Formula  Space group  Method  Result
CoAuSb2 (cobalt gold antimonide)  P-3m1, #164  r2SCAN  atomic volume 19.9 Å^3/atom
OsWO2Cl6  Pc, #7  r²SCAN+rVV10  max. atomic moment 0.78 μB; magnetization 0.00 T
Rb3NbSe2S2  Fmm2, #42  r²SCAN+rVV10  crystal density 3.53 g cm⁻³; decomposition energy (negative if stable) 33 meV/atom; cohesive energy 3.98 eV atom⁻¹
EuBe2As2 (europium beryllium arsenide)  P-3m1, #164  r2SCAN  bulk modulus B 72 GPa